TiSn$_2$Se$_6$ (#12) by r2SCAN+rVV10 → shear modulus 18.6 GPa, E-modulus 46.7 GPa, Poisson coefficient 0.26, ρ 5.50 g/cm3, bulk modulus of elasticity 25.8 GPa, universal anisotropy factor A$_U$ 4.5
MgCoP$_4$O$_{12}$ (#15) by r2SCAN+U → shear modulus 43.6 GPa, E-modulus 108 GPa, Poisson coefficient 0.24, ρ 3.11 g/cm3, bulk modulus of elasticity 67.0 GPa, universal anisotropy factor A$_U$ 0.54
Y2CoPtAl4 (Amm2) by DFT (r2SCAN) → shear modulus 54.8 GPa, E-modulus 139 GPa, Poisson coefficient 0.27, ρ 6.06 g/cm3, bulk modulus of elasticity 98.0 GPa, universal anisotropy factor A$_U$ 0.63
Ca$_2$AlCrO$_5$ (#46) by r2SCAN+U → shear modulus 83.1 GPa, E-modulus 210 GPa, Poisson coefficient 0.26, ρ 3.75 g/cm3, bulk modulus of elasticity 148 GPa, universal anisotropy factor A$_U$ 0.07